First-principles data

| Formula | System | Method | Remark | C_Q (e²qQ/h) of ⁷¹Ga [MHz] | Asymmetry parameter of the nuclear quadrupole interaction |
|---|---|---|---|---|---|
| am-InGaZnO4 | Ga atom (bonded to 5 O; 3.99 Å from the defect) at an O vacancy holding one H (charge -1; as H on metal; the missing O was bonded to 1 In, 1 Ga and 1 Zn; nearest metals In at 1.8 Å, Zn at 1.9 Å, Ga at 2.1 Å, In at 2.7 Å and In at 3.5 Å) | r2SCAN meta-GGA | such values missed their lab check; a learned potential made the glass; it may ionize in a larger cell; metals trap two of the electrons, and in HSE06 such forms are almost never as stable as charge +1 | -25.7 | 0.63 |